Simulation summary

sodium strontium niobium oxide (NaSr6Nb16O32) (#25); r2SCAN meta-GGA; ρ 5.66 g/cc; energy above the convex hull of competing phases 51 meV atom⁻¹; energy of cohesion 6.54 eV/atom; total DOS at the Fermi energy 0.11 per eV per atom
FeCo2Pd3 intermetallic (#65); r2SCAN meta-GGA; ρ 10.20 g/cc; energy above the convex hull of competing phases 81 meV atom⁻¹; energy of cohesion 4.43 eV/atom; total DOS at the Fermi energy 0.62 per eV per atom
CoAl2O4 (Pnma); r2SCAN+U+rVV10; ρ 4.24 g/cc; energy above the convex hull of competing phases 136 meV atom⁻¹; vs experiment: CoAl2O4 (Fd-3m): density 4370 kg/m³ (291 K)
AlP (aluminum phosphide) (#136); r2SCAN+rVV10; ρ 2.25 g/cc; energy above the convex hull of competing phases 77 meV atom⁻¹; energy of cohesion 4.30 eV/atom; vs experiment: AlP (F-43m): cohesive energy 4.26 eV per atom (bulk 3D crystal); AlP (cubic, F-43m): density 2.4 g/cm³ (300 K)
LiRhAl2 intermetallic (#67); DFT (PBEsol); ρ 5.03 g/cc; energy above the convex hull of competing phases 58 meV atom⁻¹; total DOS at the Fermi energy 0.09 per eV per atom
NiCuGe2 (Pmma); r2SCAN meta-GGA; ρ 7.69 g/cc; energy above the convex hull of competing phases 74 meV atom⁻¹; energy of cohesion 4.13 eV/atom; total DOS at the Fermi energy 0.44 per eV per atom
lithium indium rhodium fluoride (Li3In3Rh4F24) (#148); DFT (PBEsol); ρ 5.02 g/cc
rubidium niobium telluride (RbNbTe2) (#194); r2SCAN meta-GGA; ρ 6.06 g/cc; energy above the convex hull of competing phases 108 meV atom⁻¹; energy of cohesion 3.69 eV/atom